Calculated properties

At the PET-OMat-S (machine-learned potential) level, the ruthenium phosphide Ru$_{2}$P [Fm$\bar{3}$m, No. 225] shows a formation energy per atom of -0.32 eV/atom.